First-principles data

Task: estimate the r2SCAN, of the electrons alone, at long wavelengths result for O20 Pb7 Zr3 [Cmmm, orthorhombic].
Answer: Δn 0.112 and n 2.413

Q: What does PBE0, of the electrons alone, at long wavelengths give for O3 Sr1 Zn2 [Immm, orthorhombic]?
A: The Δn is 0.035 and the n is 1.962.

Task: estimate the r2SCAN, of the electrons alone, at long wavelengths result for half-Heusler NbCoGe.
Answer: Δn 0.000 and n 4.525

Task: estimate the HSE06, on the structure from r2SCAN+U, of the electrons alone, at long wavelengths result for Ca2FeAlO5 [Ima2].
Answer: Δn 0.143 and n 1.933
In the lab, it shows a refractive index of 2.01 (brownmillerite).

Task: estimate the PBE0, of the electrons alone, at long wavelengths result for ZrSnF6 [P2/c].
Answer: Δn 0.105 and n 1.643

Task: estimate the HSE06, on the structure from r2SCAN+rVV10, of the electrons alone, at long wavelengths result for Ca4 Mn1 Te5 [I-4, tetragonal].
Answer: Δn 0.001 and n 2.050

Task: estimate the r2SCANh, of the electrons alone, at long wavelengths result for orthorhombic Y2TiO5 [Pnma].
Answer: Δn 0.033 and n 1.975

Q: What does r2SCANh, of the electrons alone, at long wavelengths give for ZnAl2O4 spinel?
A: The Δn is 0.000 and the n is 1.770.
When ZnAl2O4 (Fd-3m) is measured, the refractive index is 1.782 (spinel, at 589 nm).

Task: estimate the HSE06+D3, of the electrons alone, at long wavelengths result for Tm3Al5O12 garnet.
Answer: Δn 0.000 and n 1.812
Experimentally, it has a refractive index of 1.855 (garnet, at 589 nm).

Task: estimate the r2SCANh, of the electrons alone, at long wavelengths result for Ge1 Sc2 Te4 [R-3m, rhombohedral].
Answer: Δn 0.970 and n 3.511

Task: estimate the r2SCANh, of the electrons alone, at long wavelengths result for SrCdB2O5 [C2/c].
Answer: Δn 0.033 and n 1.733

Q: What does r2SCANh, of the electrons alone, at long wavelengths give for Al2 B1 O12 P3 [P6_3/m, hexagonal]?
A: The Δn is 0.031 and the n is 1.595.